Task: estimate the r²SCAN+U result for Li3Mn2FeO6 (space group C2/m).
Answer: CBM effective mass 3.20 mₑ

Q: What does r2SCAN meta-GGA give for LiNbO3-type ZnTiO3 (space group R3c, no. 161)?
A: The CBM effective mass is 3.00 mₑ.

Task: estimate the r²SCAN+rVV10 result for C7H5MgNO5 (space group P21/c, no. 14).
Answer: CBM effective mass 7.60 mₑ

Q: What does r²SCAN+rVV10 give for defect chalcopyrite ZnGa2Te4?
A: The CBM effective mass is 0.40 mₑ.

Task: estimate the r2SCAN meta-GGA result for the radium lanthanum niobium oxide Ra2LaNbO6 (space group C2/m, no. 12).
Answer: CBM effective mass 0.78 mₑ

Task: estimate the r²SCAN+rVV10 result for the rubidium nickel platinum selenide Rb2NiPt2Se4 (space group Fmmm, no. 69).
Answer: CBM effective mass 0.99 mₑ

Q: What does r²SCAN+rVV10 give for C11H16O2 (space group P21, no. 4)?
A: The CBM effective mass is 6.20 mₑ.

Q: What does r2SCAN meta-GGA give for the sodium bismuth cadmium oxide NaBiCdO4 (space group Imma, no. 74)?
A: The CBM effective mass is 0.42 mₑ.

Q: What does r2SCAN meta-GGA give for Pb2CrO4(TeO3) (space group P21/c, no. 14)?
A: The CBM effective mass is 19.00 mₑ.

Task: estimate the r²SCAN+U result for the cobalt gold oxide CoAuO2 (space group P63/mmc, no. 194).
Answer: CBM effective mass 0.80 mₑ

Task: estimate the r2SCAN meta-GGA result for the cesium protactinium uranium oxide CsPaUO6 (space group Imma, no. 74).
Answer: CBM effective mass 29.00 mₑ

Task: estimate the r2SCAN meta-GGA result for Y2UPuO8 (space group Pmmm).
Answer: CBM effective mass 3.50 mₑ

Q: What does r2SCAN meta-GGA give for Cu2ZrSeS2 (space group C2/m, no. 12)?
A: The CBM effective mass is 0.85 mₑ.

Task: estimate the r²SCAN+rVV10 result for the barium scandium chloride Ba2ScCl7 (space group P21/c, no. 14).
Answer: CBM effective mass 5.50 mₑ

Task: estimate the r²SCAN+U+rVV10 result for KIn2CrCl6 (space group P21/c).
Answer: CBM effective mass 4.20 mₑ

Q: What does r²SCAN+rVV10 give for Na3Ca2USe6 (space group C2/m)?
A: The CBM effective mass is 6.60 mₑ.

Q: What does r2SCAN meta-GGA give for Sr2Ca(PO4)2 (space group R-3m, no. 166)?
A: The CBM effective mass is 0.55 mₑ.

Task: estimate the r²SCAN+rVV10 result for the rubidium potassium iridium chloride Rb2KIrCl6 (space group P-3m1, no. 164).
Answer: CBM effective mass 1.50 mₑ

Task: estimate the r²SCAN+rVV10 result for SrAl2SiS6 (space group C2/c, no. 15).
Answer: CBM effective mass 1.10 mₑ

Task: estimate the r2SCAN meta-GGA result for the sodium bismuth scandium oxide Na2BiScO4 (space group P2/m, no. 10).
Answer: CBM effective mass 1.70 mₑ

Q: What does r2SCAN meta-GGA give for BiAuOS (space group P21, no. 4)?
A: The CBM effective mass is 0.62 mₑ.

Q: What does r²SCAN+rVV10 give for the indium iridium bromide InIrBr6 (space group C2, no. 5)?
A: The CBM effective mass is 2.00 mₑ.

Task: estimate the r2SCAN meta-GGA result for the potassium rhenium hydride K3ReH6 (space group Fm-3m, no. 225).
Answer: CBM effective mass 4.70 mₑ

Task: estimate the r2SCAN meta-GGA result for KBi(SO4)2 (space group R32, no. 155).
Answer: CBM effective mass 7.00 mₑ